Simulation summary

r2SCAN-L predicts that Al substituting for Si (site 1 of 2) in Ta2MoSi2C5 in P3m1 (1 in 8) (remark: doubtful: it includes the strain energy of another functional's geometry) has a substitutional energy of -0.65 eV.
r2SCAN meta-GGA gives SrIn in C2/m a mean atomic volume of 36.6 A^3/atom.
r2SCAN meta-GGA predicts that tetragonal NiCo2Ta in P4/mmm has an average DOS within approximately ±0.4 eV of the Fermi level of 0.367 states/eV per atom, an electron spin polarization in an energy window around E_F of -67.50 % and a maximum spin magnetic moment on a single atom of 0.621 μB.
r2SCAN+D3(BJ) predicts that Sr substituting for La in BaLa2ZnS5 in I4/mcm (1 in 8) has a substitutional energy of 2.22 eV.